First-principles data

crystal	space group	system	functional	specific surface energy [J m⁻²]
ordered Hf0.5Zr0.5O2(010) surface	Pc, monoclinic	15.7 Å film	MACE-MPA-0 (machine-learned potential)	1.0